Q: What does HISS give for interstitial In near the interface in model 2 of a-SiO2 on a-InGaZnO4 (0.6 Å into the amorphous SiO2 from interface 1, bonded to 6 O at charge +3, bonded to 6 O at charge +1) (remark: one site in one model; one charge is only metastable; includes a wider rearrangement of the stack; not converged with the cell's size; the same calculation in HSE06 missed its lab check)?
A: The (+3/+2) charge transition level above the a-InGaZnO4 VBM is 3.63 eV.

Task: estimate the HSE06 result for N_O point defect close to the interface of amorphous Al2O3 on amorphous InGaZnO4 (2.7 Å into the amorphous Al2O3 from interface 1) (remark: one site in one model; includes a wider rearrangement of the stack; an unsure charge correction; its depth differs with its charge; this method missed its lab check).
Answer: (+5/+4) charge transition level above the a-InGaZnO4 VBM 1.60 eV and (+4/-1) charge transition level above the a-InGaZnO4 VBM 1.92 eV

Task: estimate the r2SCAN result for extra O atom at an interstitial site near the amorphous HfO2/amorphous InGaZnO4 interface (6.9 Å into the amorphous InGaZnO4 from interface 2, bonded to 1 In + 1 O + 1 Zn at charge 0, bonded to 1 Ga + 3 Zn at charge -2) (remark: one site in one model; a metastable level in HSE06; the glass itself may hold the carrier; includes a wider rearrangement of the stack; the same calculation in HSE06 missed its lab check).
Answer: (0/-1) charge transition level above the a-InGaZnO4 VBM 1.34 eV